Calculated properties

## Si(100)-(2×1), with one F on each dimer atom, etch step (*Si)2SiF2 + HF(g) → (*Si)SiF3 + *SiH (HF breaking the Si-Si back bond; once the site has reacted with 1 F2), 1.18 nm² cell
transition-state theory on HSE06-D3(BJ)//r2SCAN+rVV10 results
remark: r2SCAN+rVV10 missed its lab check on barriers
log10 r (r in s⁻¹ per free site) from the gas phase at 1 Torr, 25 °C: -17.8
log10 r (r in s⁻¹ per free site) from the gas phase at 1 Torr, 250 °C: -9.0
log10 r (r in s⁻¹ per free site) from the gas phase at 1 Torr, 600 °C: -4.3
log10 of the rate coefficient in s⁻¹ for crossing the activation barrier from the adsorbed state, 25 °C: -11.8
log10 of the rate coefficient in s⁻¹ for crossing the activation barrier from the adsorbed state, 250 °C: -1.6